Calculated properties

With r2SCAN+rVV10, we obtain for the reaction GaH(g) + NH2* → NH(GaH2)* (insertion in a surface bond) at a surface In atom on InN(0001) with co-adsorbed H on surrounding sites (H on three top atoms in four, a neighbouring In bears H, 1.30 nm² cell) (remark: the surface rearranged as it relaxed) a d(Ga–N) at the TS (bond formed) of 1.89 Å, a d(Ga–H) at the TS (bond formed) of 1.76 Å, a TS bond length of the N–H bond that is cleaved of 1.58 Å and a lower bound on the imaginary frequency of the transition state of 1306 cm⁻¹. With r2SCAN+rVV10, we obtain for the reaction GaCl3(g) → GaCl2* + Cl* (dissociative adsorption; GaCl2 goes to the N rest atom and Cl to the Ga adatom) at an adatom and the nearest rest atom (bare Ga and bare N) on clean GaN(000-1)-(2×2) with Ga adatoms (1.05 nm² cell) a d(Ga–N) at the TS (bond formed) of 1.82 Å, a d(Cl–Ga) at the TS (bond formed) of 2.16 Å, a TS bond length of the Ga–Cl bond that is cleaved of 3.87 Å and a lower bound on the imaginary frequency of the transition state of 35 cm⁻¹.